Simulation summary

DFT-r2SCAN predicts that Sc6Fe2Pb (space group #71) has a total magnetic moment per atom of 0.2 μB per atom.
r2SCAN with HSE06 band edges gives AlAs(110) contacted by Rh (remark: this method failed a lab check: a barrier's change between two contacts on one III–V crystal; this method failed a lab check: a barrier's change between two nitrides or other such compounds on Si or Ge) an n-type SBH of 0.922 eV and a p-type SBH of 1.07 eV.
r2SCAN+rVV10 gives the PbSe(100)/CaHI(001) interface a W_sep of 0.243 J m-2, a minimum atom–atom distance between film and substrate of 3.68 Å and an interface dipole barrier of 0.0100 eV.
r2SCAN+rVV10 gives the Ca2Si(011)/Cu2GeS3(010) interface a W_sep of 1.71 J m-2, a minimum atom–atom distance between film and substrate of 2.31 Å and an interface dipole barrier of -2.06 eV.
r2SCAN+rVV10 with HSE06 band edges predicts that PbI2/MoSi2N4 bilayer (remark: this method failed a lab check: barrier for holes) has a valence band offset E_v(MoSi2N4) − E_v(PbI2) of 0.823 eV.
DFT-r2SCAN predicts that CaMg5As4 (space group #164) has an incompressibility of 57 GPa.
DFT-r2SCAN predicts that Os on SiGe(001) has a γ_int of 1.51 J m-2.
r2SCAN+rVV10 gives the MgAg(100)/Cu(100) interface, lattice match 4 a W_sep of 2.43 J m-2, a minimum atom–atom distance between film and substrate of 2.48 Å and a V_CPD of -0.329 eV.
DFT-r2SCAN predicts that the (01-12) surface of Ba3Lu4O9 (space group R32) (remark: perhaps lowered by a distortion) has a surface energy γ of 0.9 J m-2.
HSE06 + SOC gives the junction between In0.75Ga0.25As0.5P0.5 and In0.625Ga0.375As0.5P0.5 on InP(001) a conduction band offset E_c(In0.625Ga0.375As0.5P0.5) − E_c(In0.75Ga0.25As0.5P0.5) of 0.0622 eV, a valence band offset E_v(In0.75Ga0.25As0.5P0.5) − E_v(In0.625Ga0.375As0.5P0.5) of -0.0429 eV, a calculated E_g(In0.75Ga0.25As0.5P0.5) of 0.960 eV and a calculated E_g(In0.625Ga0.375As0.5P0.5) of 0.980 eV.
r2SCAN+rVV10 with HSE06 band edges predicts that GeBi2Te4 on SnSe2 (remark: this method failed a lab check: barrier for holes) has a valence band offset E_v(SnSe2) − E_v(GeBi2Te4) of -1.00 eV.
r2SCAN+rVV10 gives the ZnO(0001)A/BP(111)B interface a W_sep of 3.81 J m-2, a minimum atom–atom distance between film and substrate of 1.51 Å and an interface dipole barrier of -2.03 eV.